DFT results

[harmonic transition-state theory on RPBE//rev-vdW-DF2] elementary step Ru(CH3CH)* + * → Ru* + CH3CH* on Ru(10-15): log10 of the forward rate coefficient in s⁻¹ at 200 °C = 4.7, log10 of the forward rate coefficient in s⁻¹ at 300 °C = 6.1, log10 of the forward rate coefficient in s⁻¹ at 400 °C = 7.1, log10 k_b (s⁻¹ per site, unit coverages) at 300 °C = 6.9
[harmonic transition-state theory on r2SCAN+rVV10//rev-vdW-DF2] elementary step cyclo[CH(O)CH2CH2CHCHCH]* → cyclo[CH(O)CH2CHCHCHCH]* + H* on the Mo(110) surface (remark: the same calculation in rev-vdW-DF2 missed its lab check on barriers): log10 of the forward rate coefficient in s⁻¹ at 200 °C = 11.6, log10 of the forward rate coefficient in s⁻¹ at 300 °C = 11.8, log10 of the forward rate coefficient in s⁻¹ at 400 °C = 12.0, log10 k_b (s⁻¹ per site, unit coverages) at 300 °C = 5.0